Cd4SnSe5 (I4/mmm), (100) surface, 4.0 Å film; PET-MAD-S 1.6 (machine-learned potential); surface formation energy: 0.31 J m⁻²
GaN, (110) film, about 8 Å thick, with Al for the outermost Ga; vdW-DF3-opt1; density of electronic states g(E) within roughly 0.2 eV on either side of the Fermi level: 0.059 states/eV per atom
Cs2MnCl6 (Fm-3m, no. 225); r²SCAN; magnetization M: 0.33 μB per atom
MgAs4 (P21/c, no. 14); HSE; E_f: -0.31 eV per atom [observed: MgAs4 (P41212): formation enthalpy -126 kJ/mol (298 K)]
MgZn2O3 (Pmn21, no. 31); HSE; lattice parameter a: 3.232 Å; cell parameter along the b axis: 9.673 Å; lattice constant c: 4.566 Å; crystal density: 4.723 g/cm^3; ⟨dNN⟩: 1.972 Å; shortest nearest-neighbor distance: 1.966 Å
Ba2Mg6SiGe2 (Amm2, no. 38); r²SCAN; mean Si–neighbor distance (5 nearest neighbors): 2.775 Å
Hf3PtAl3Ge2 (10-10) surface (P-62m, no. 189), 17.6 Å film; SG4 (remark: doubtful: it includes the strain energy of another functional's geometry); surface formation energy: 1.57 J m⁻²
Ta2W3 (R-3m, no. 166), neutral W monovacancy (VW) (next to 6 Ta and 2 W), 35-atom cell, Ta-rich; vdW-DF3-opt1 (remark: doubtful: it includes the strain energy of another functional's geometry); ΔEf: 3.40 eV
Nb4B2SnS (Amm2); GGA-PBEsol; mean atomic volume: 14.9 Å3/atom
RbNa2TaSe4 (I-42m), (100) surface, 11.3 Å film; r²SCAN; theoretical smallest direct gap: 2.266 eV
In2AlF6 (010) surface (C2/m, no. 12), 10.8 Å film; DFT-LDA; density of electronic states g(E) within roughly 0.2 eV on either side of the Fermi level: 0.061 states/eV per atom
ZnHfN2 (P3m1, no. 156), Si-on-N substitution (SiN) (6-fold site), 1 in 18; HSE; theoretical widest band gap in the vicinity of the Fermi level: 1.008 eV; theoretical energy gap between occupied and unoccupied states: 0.932 eV; net spin magnetisation per cell: 1 Bohr magnetons; largest single-site spin moment (m_max): 0.225 Bohr magnetons
1T-NbS2; r²SCAN+D3(BJ); density of electronic states g(E) within roughly 0.4 eV on either side of the Fermi level: 0.515 states/eV per atom
HfNi4P2 (P42/mnm), (001) surface, 3.5 Å film; HSE; ionization energy: 4.79 eV
Rb2NbBr2I4 (C2/m); r²SCAN; lattice parameter a: 10.43 Å; cell parameter along the b axis: 11.78 Å; lattice constant c: 7.769 Å; crystal density: 4.367 g/cm^3; ⟨dNN⟩: 2.918 Å; angle β between the conventional lattice vectors a and c: 132.1 deg
TiRh, slab model of the (001) surface, about 8 Å thick, with Ni for the outermost Rh; GGA-PBEsol; E_vac − EF: 4.10 eV
RbZnInAs2 (C2/m), (100) surface, 20.2 Å film; HISS; theoretical E_gap: 1.16 eV
Cu3In (P63/mmc); GGA-PBEsol; power reflection coefficient at 589 nm: 70.43 %; 589 nm refractive index: 0.788; 589 nm extinction coefficient: 2.731; 193 nm refractive index: 1.063; 193 nm extinction coefficient: 1.864
Sr2PbB3P3O15 (C2, no. 5); TM; CBM effective mass: 1.98 mₑ
Zr3Sn, slab model of the (001) surface, about 10 Å thick, with Pb for the outermost Sn; r²SCAN; density of electronic states g(E) within roughly 0.2 eV on either side of the Fermi level: 1.149 states/eV per atom
MnPdTe4 (010) surface (C2/m, no. 12), 4.0 Å film; HSE; magnetization M: 0.83 μB per atom
Mg2InY3Zn3 (Amm2, no. 38); r²SCAN+rVV10; theoretical E_gap: 0.00 eV
YAu2In, slab model of the (11-20) surface, about 9 Å thick (on the ordered crystal's own axes); HSE (remark: doubtful: this k-mesh is coarse for a metal); E_vac − EF: 4.01 eV
RhBiSe (P213, no. 198), Ru-on-Rh substitution (RuRh), 1 in 8; LAK; theoretical widest band gap in the vicinity of the Fermi level: 0.492 eV; theoretical energy gap between occupied and unoccupied states: 0.000 eV